First-principles data

formula; space group; functional; remark; ΔE_mix vs. I-42m Cu2HgSnS4 and I-42m Cu2HgGeS4 [meV/atom]
ordered Cu2HgSn0.5Ge0.5S4; Amm2; r²SCAN+D3(BJ); doubtful: it includes the strain energy of another functional's geometry; 4.682